DFT results

Calculations on V_C^{0} (site 3 of 3) in Ta2W3C5 (space group Amm2) (30-atom cell) with r²SCAN yield a density of electronic states g(E) within roughly 0.4 eV on either side of the Fermi level of 0.419 states/eV per atom.

With r2SCAN+SOC, we obtain for Al substituting for Zn in La2PdZn (space group P21/m) (1 in 8) a density of electronic states g(E) within roughly 0.4 eV on either side of the Fermi level of 0.913 states/eV per atom.

With r2SCAN+D3(BJ), we obtain for MgSc2Au2(100) surface (space group P4/mbm) (15.3 Å film) an E_surf of 1.81 J/m².

With BEEF-vdW, we obtain for Si_Ge in Mn2CoGe (space group F-43m) (1 in 8) (remark: doubtful: it includes the strain energy of another functional's geometry) a substitution energy of -0.64 eV.

With OFR2, we obtain for In_Hf^{0} in Hf6InN (space group R-3) (32-atom cell, from the pure elements) (remark: doubtful: it includes the strain energy of another functional's geometry) a ΔE_f of 0.75 eV.

Calculations on a freestanding sheet of USbAsO6 (space group Cm) (2 layers) with r2SCAN+D3(BJ)-ATM yield a cleavage energy of 0.49 J/m².

Calculations on GdBiO4(001) surface (space group P2_1/c) (7.7 Å film) with r²SCAN yield an ionization energy of 6.16 eV.

Calculations on Mn2Co3Al(010) surface (space group Cmmm) (11.9 Å film) with r²SCAN yield a magnetic moment per atom of 1.63 μB/atom.

Calculations on P substituting for S (site 3 of 4) in Mg3Zn3S4Se2 (space group P3m1) (6.25% P) with TASK (remark: doubtful: the moment doesn't fit the electron count, so bands are partly filled on this k-mesh) yield a net spin magnetisation per cell of 0.843 μ_B and a largest local magnetic moment (spin contribution) of 0.232 μ_B.

Calculations on a neutral As vacancy (next to 4 In) in In3AlP2As2 (space group P3m1) (32-atom cell) with sX-LDA (remark: doubtful) yield a net spin magnetisation per cell of 0.500 μ_B and a largest local magnetic moment (spin contribution) of 0.072 μ_B.

With PBEsol, we obtain for CsCl-type neptunium arsenide(110) surface (14.6 Å film) an average nearest-neighbor distance ⟨d_NN⟩ of 2.941 angstrom, a slab thickness between the outermost nuclei of 12.48 angstrom and a minimum interatomic distance of 2.872 angstrom.

Calculations on Ca2LaZn2Ga2 (space group R-3m) with OFR2 yield a calculated E_gap of 0.00 eV.